Q: What does r2SCAN give for rhombohedral Be2SrK2Cl8 [R-3m]?
A: The distance to the next valence band is 0.00 eV.